Formula & Theory & Remark & Result \\
\hline
Cl adatom defect in free-standing monolayer phosphorene & dielectric-dependent range-separated hybrid r²SCAN & - & ground-state charge for electron chemical potential at midgap 0.00 e; upper limit of the stable charge-state range 1 e; lowest stable charge state -1 e \\
substitutional S at the W site in a freestanding 2H-WS2 monolayer under a compressive biaxial strain of 2% & rev-vdW-DF2 & - & ground-state charge for electron chemical potential at midgap 0.00 e \\
substrate-free 1L 2H-MoSe2 containing an intralayer Si interstitial & r²SCAN+rVV10 & - & ground-state charge for electron chemical potential at midgap 0.00 e \\
Ti_Se defect in a free-standing 2H-WSe2 monolayer & rev-vdW-DF2 & - & ground-state charge for electron chemical potential at midgap 0.00 e \\
substitutional Fe on the Mo site with an adjacent H adatom in freestanding single-layer 2H-MoS2 & r²SCAN+rVV10 & - & ground-state charge for electron chemical potential at midgap 0.00 e \\
free-standing pentagonal PdSe2 ML with Y on one Pd site & dielectric-dependent range-separated hybrid r²SCAN & - & ground-state charge for electron chemical potential at midgap 0.00 e; upper limit of the stable charge-state range 1 e; lowest stable charge state -1 e \\
Ni_N defect in a freestanding h-BN monolayer & rev-vdW-DF2 & - & ground-state charge for electron chemical potential at midgap 0.00 e \\
Ge-for-Se substitution in suspended single-layer GeSe with puckered (phosphorene-like) structure & HSE06 & - & ground-state charge for electron chemical potential at midgap 0.00 e; upper limit of the stable charge-state range 0.00 e; lowest stable charge state -1 e \\
Ni adatom on freestanding monolayer 1T-HfSe2 & rev-vdW-DF2 & - & ground-state charge for electron chemical potential at midgap 0.00 e \\
Sb adatom on freestanding monolayer 1T-SnS2 & HSE06 & a further charge may be stable & ground-state charge for electron chemical potential at midgap 1 e; upper limit of the stable charge-state range 2 e; lowest stable charge state 0.00 e \\
a vacancy of Sb in free-standing monolayer antimonene (buckled honeycomb) & HSE06 & a charge is only barely stable & ground-state charge for electron chemical potential at midgap 0.00 e; upper limit of the stable charge-state range 1 e; lowest stable charge state -1 e \\
C_In point defect in suspended monolayer InSe & rev-vdW-DF2 & - & ground-state charge for electron chemical potential at midgap 1 e \\